DFT results

Compound; Case; Method; Remark; Result
Cl2 adsorption complex on clean Ru(0001); coverage 0.99 per nm², reacted: split into 2 × Cl (on Ru), 1 Cl-Cl bond opened; rev-vdW-DF2; -; shortest bond length between an Cl atom of the adsorbate and an Ru atom of the surface 2.47 Å
ClF3 on unpassivated RuAl(110); coverage 1.00 per nm², reacted: split into Cl (on Al and Ru), F (on Al and Ru) and 2 × F (on Al), 3 Cl-F bonds opened; r2SCAN+rVV10; -; "shortest bond length between an Cl atom of the adsorbate and an Ru atom of the surface 2.53 Å; shortest bond length between an F atom of the adsorbate and an Ru atom of the surface 2.43 Å; shortest bond length between an Cl atom of the adsorbate and an Al atom of the surface 2.33 Å; shortest bond length between an F atom of the adsorbate and an Al atom of the surface 1.75 Å"
HCl adsorbed on CsCl-type RuSi(110) with Ru/Si termination; -; rev-vdW-DF2; -; "closest Cl(ads)–Ru(surf) contact 2.69 Å; length of the Cl–H bond in the adsorbed state 1.31 Å"
atomic chlorine adsorbate on unpassivated RuO2(110); surface coverage 0.85 /nm²; r2SCAN+rVV10; "the slab's magnetism is unchecked; the slab's magnetism is probably much exaggerated"; shortest bond length between an Cl atom of the adsorbate and an Ru atom of the surface 2.27 Å